DFT results

| formula | space group | method | result |
|---|---|---|---|
| GaIr2Fe4Ge | P-4m2 | DFT (r2SCAN) | relative change in magnetic moment per unit volumetric strain, (dM/M)/(dV/V) 0.86; modulus of hydrostatic compression 198 GPa |
| Rh2La3B2N3 | I4/mmm | DFT (r2SCAN) | DOS at E_F 0.20 per eV per atom |
| Ru5Zr2Si3 | Cmc21 | DFT (r2SCAN) | DOS at E_F 0.62 per eV per atom |
| ScY2LaSb4 | P2/m | r2SCAN+rVV10 | ε_2 at 3 eV excluding the intraband (Drude) term 12; ε_2 at 5 eV excluding the intraband (Drude) term 9.5 |
| AlInPd2Ni2Ti2 | P-4m2 | DFT (r2SCAN) | computed band gap 0.0 eV |
| Au2PdMg4 | R-3m | DFT (r2SCAN) | minimum magnesium–gold bond distance d_min 2.74 Å; minimum magnesium–palladium bond distance d_min 2.79 Å |
| YCuSe2 | P21/c | DFT (r2SCAN) | heat of formation -1.4 eV per atom |
| Zr5NbN6 | C2/m | DFT (r2SCAN) | minimum zirconium–nitrogen bond distance d_min 2.26 Å; minimum niobium–nitrogen bond distance d_min 2.30 Å |